Compound & Space group & observed & Theory & Result \\
\hline
In$_{3}$AlPAs$_{3}$ & Amm2 & - & SevenNet-l3i5 (machine-learned potential) & Hill shear modulus 27.42 GPa; VRH Young's modulus 70.77 GPa; formation energy referenced to the Amm2 phases of In$_{4}$PAs$_{3}$ and Al$_{4}$PAs$_{3}$ 8.586 meV atom⁻¹; Poisson's ratio (Hill) 0.291; Vickers hardness (empirical model) 4.140 GPa; longitudinal wave speed c$_{L}$ in a polycrystal 4.412 km s⁻¹ \\
Ga$_{2}$Al$_{2}$PAs$_{2}$Sb & Cm & - & MACE-MPA-0 (machine-learned potential) & Hill shear modulus 31.87 GPa; VRH Young's modulus 82.56 GPa; largest normal-mode wavenumber at the simulation cell's Brillouin-zone center 369.0 1/cm; formation energy referenced to the Cm phases of Ga$_{4}$PAs$_{2}$Sb and Al$_{4}$PAs$_{2}$Sb 7.914 meV atom⁻¹ \\
Pb$_{3}$SnI$_{8}$ & P$\bar{3}$m1 & - & PBE+D3(BJ) & Hill shear modulus 7.03 GPa; VRH Young's modulus 18.03 GPa; elastic stiffness c11 27.50 GPa; elastic stiffness c12 8.54 GPa; elastic stiffness c13 9.05 GPa; elastic stiffness c33 18.43 GPa \\
Ga$_{6}$In$_{6}$AsP$_{2}$Sb$_{9}$ & P1 & - & PET-MAD-S 1.6+D3(BJ) (machine-learned potential) & Hill shear modulus 27.09 GPa; VRH Young's modulus 69.07 GPa; largest normal-mode wavenumber at the simulation cell's Brillouin-zone center 320.4 1/cm; formation energy referenced to the Cm phases of In$_{2}$Ga$_{2}$AsSb$_{3}$ and In$_{2}$Ga$_{2}$PSb$_{3}$ -0.021 meV atom⁻¹; Poisson's ratio (Hill) 0.275; Vickers hardness (empirical model) 4.091 GPa \\
Al$_{3}$In$_{2}$As$_{4}$Sb & R3m & - & GGA-PBEsol & Hill shear modulus 31.00 GPa; VRH Young's modulus 79.45 GPa; elastic stiffness c11 107.5 GPa; elastic stiffness c12 39.41 GPa; elastic stiffness c13 33.63 GPa \\
Zr2ScRu3P3 & Amm2 & - & MACE-MPA-0 (machine-learned potential) & Hill shear modulus 89.89 GPa; VRH Young's modulus 237.4 GPa; largest normal-mode wavenumber at the simulation cell's Brillouin-zone center 359.7 1/cm; formation energy referenced to the P$\bar{6}$2m phases of ScRuP and ZrRuP -3.255 meV atom⁻¹; Poisson's ratio (Hill) 0.321; longitudinal wave speed c$_{L}$ in a polycrystal 6.731 km s⁻¹ \\
ZrGeSi$_{4}$N$_{8}$ & P1 & - & SevenNet-l3i5+D3(BJ) (machine-learned potential) & Hill shear modulus 81.01 GPa; VRH Young's modulus 212.1 GPa; largest normal-mode wavenumber at the simulation cell's Brillouin-zone center 991.2 1/cm; formation energy referenced to the Cc phases of GeSi$_{2}$N$_{4}$ and ZrSi$_{2}$N$_{4}$ 73.71 meV atom⁻¹ \\
Ga2Ge2O7 & C2/c & - & SevenNet-l3i5 (machine-learned potential) & Hill shear modulus 48.17 GPa; VRH Young's modulus 122.9 GPa; Poisson's ratio (Hill) 0.276; longitudinal wave speed c$_{L}$ in a polycrystal 5.714 km s⁻¹; isotropic aggregate V$_{S}$ 3.178 km s⁻¹; Debye temperature derived from elastic moduli 453.4 K \\
SnGe$_{2}$O$_{6}$ & C2 & - & rigid-ion Morse (force field) & Hill shear modulus 13.26 GPa; VRH Young's modulus 25.59 GPa; largest normal-mode wavenumber at the simulation cell's Brillouin-zone center 1013 1/cm; Poisson's ratio (Hill) -0.035; longitudinal wave speed c$_{L}$ in a polycrystal 2.655 km s⁻¹; isotropic aggregate V$_{S}$ 1.909 km s⁻¹ \\
TiZrSrBaO$_{6}$ & F$\bar{4}$3m & - & rigid-ion Morse (force field) & Hill shear modulus 90.66 GPa; VRH Young's modulus 231.2 GPa; largest normal-mode wavenumber at the simulation cell's Brillouin-zone center 890.1 1/cm; Poisson's ratio (Hill) 0.275; longitudinal wave speed c$_{L}$ in a polycrystal 7.166 km s⁻¹; isotropic aggregate V$_{S}$ 3.993 km s⁻¹ \\
ZrHf$_{2}$CN & R3m & - & PET-OMat-S (machine-learned potential) & Hill shear modulus 96.00 GPa; VRH Young's modulus 242.6 GPa; elastic stiffness c11 351.6 GPa; elastic stiffness c12 83.85 GPa; elastic stiffness c13 85.03 GPa; elastic stiffness c33 329.3 GPa \\
NiSnSb2 & R3m & - & PET-OMat-S (machine-learned potential) & Hill shear modulus 8.77 GPa; VRH Young's modulus 24.88 GPa; elastic stiffness c11 68.38 GPa; elastic stiffness c12 47.35 GPa; elastic stiffness c13 39.80 GPa; elastic stiffness c33 69.79 GPa \\
ScYN$_{2}$ & C2/m & - & PET-OMat-S+D3(BJ) (machine-learned potential) & Hill shear modulus 134.8 GPa; VRH Young's modulus 321.8 GPa; Poisson's ratio (Hill) 0.194 \\
Na4BrCl3 & Pm-3m & - & PBEsol+D3(BJ) & Hill shear modulus 16.53 GPa; VRH Young's modulus 41.54 GPa; formation energy referenced to the Fm$\bar{3}$m phases of NaCl and NaBr 10.04 meV atom⁻¹; Poisson's ratio (Hill) 0.256; longitudinal wave speed c$_{L}$ in a polycrystal 4.375 km s⁻¹; isotropic aggregate V$_{S}$ 2.505 km s⁻¹ \\
Pd$_{4}$Se$_{3}$O & I$\bar{4}$2m & - & MACE-MPA-0 (machine-learned potential) & Hill shear modulus 14.23 GPa; VRH Young's modulus 40.14 GPa; largest normal-mode wavenumber at the simulation cell's Brillouin-zone center 303.9 1/cm; formation energy referenced to the P42/mmc phases of PdO and PdSe 88.21 meV atom⁻¹; Poisson's ratio (Hill) 0.411; longitudinal wave speed c$_{L}$ in a polycrystal 3.564 km s⁻¹ \\
Zn5S4Se & R3m & - & PET-OMat-S (machine-learned potential) & Hill shear modulus 32.74 GPa; VRH Young's modulus 84.32 GPa; elastic stiffness c11 112.2 GPa; elastic stiffness c12 47.91 GPa; elastic stiffness c13 36.76 GPa; elastic stiffness c33 129.1 GPa \\
Mg2PCl & P-6m2 & - & GGA-PBEsol & Hill shear modulus 18.52 GPa; VRH Young's modulus 49.50 GPa; elastic stiffness c11 63.93 GPa; elastic stiffness c12 48.89 GPa; elastic stiffness c13 25.46 GPa \\
LiCo3Fe3Si4 & R3m & - & PET-OMat-S (machine-learned potential) & Hill shear modulus 82.66 GPa; VRH Young's modulus 214.6 GPa; elastic stiffness c11 309.7 GPa; elastic stiffness c12 137.7 GPa; elastic stiffness c13 89.99 GPa; elastic stiffness c33 339.7 GPa \\
InSbSe$_{3}$ & R3m & - & PET-OMAD-S+D3(BJ) (machine-learned potential) & Hill shear modulus 21.38 GPa; VRH Young's modulus 56.07 GPa; elastic stiffness c11 87.34 GPa; elastic stiffness c12 39.87 GPa; elastic stiffness c13 34.14 GPa; elastic stiffness c33 62.19 GPa \\
InAlSeTe & Pm & - & PET-OMat-S+D3(BJ) (machine-learned potential) & Hill shear modulus 14.89 GPa; VRH Young's modulus 37.76 GPa; largest normal-mode wavenumber at the simulation cell's Brillouin-zone center 341.4 1/cm; Poisson's ratio (Hill) 0.268 \\
SnMg$_{4}$Si$_{3}$N$_{8}$ & P3m1 & - & MACE-MPA-0 (machine-learned potential) & Hill shear modulus 47.21 GPa; VRH Young's modulus 126.2 GPa; elastic stiffness c11 199.7 GPa; elastic stiffness c12 111.4 GPa; elastic stiffness c13 75.38 GPa; elastic stiffness c33 236.9 GPa \\
ordered Sc$_{0.8}$Al$_{0.2}$N & C2/m & - & GGA-PBEsol & Hill shear modulus 159.7 GPa; VRH Young's modulus 384.8 GPa; Poisson's ratio (Hill) 0.205; longitudinal wave speed c$_{L}$ in a polycrystal 9.971 km s⁻¹; isotropic aggregate V$_{S}$ 6.074 km s⁻¹; Debye temperature derived from elastic moduli 908.7 K \\
Ca$_{2}$BaNSb & P4/mmm & - & PET-OMat-S+D3(BJ) (machine-learned potential) & Hill shear modulus 39.72 GPa; VRH Young's modulus 94.97 GPa; elastic stiffness c11 108.1 GPa; elastic stiffness c12 43.08 GPa; elastic stiffness c13 15.59 GPa; elastic stiffness c33 106.1 GPa \\
Ti & Fm-3m & Ti (P63/mmc): shear modulus 45 GPa, Young's modulus 120 GPa (polycrystal, 99.4 wt.% purity); Ti (hcp, P63/mmc): Poisson's ratio 0.321 & PET-OMat-S (machine-learned potential) & Hill shear modulus 34.32 GPa; VRH Young's modulus 90.83 GPa; elastic stiffness c11 116.2 GPa; elastic stiffness c12 70.32 GPa; elastic stiffness c44 44.94 GPa; Poisson's ratio (Hill) 0.323 \\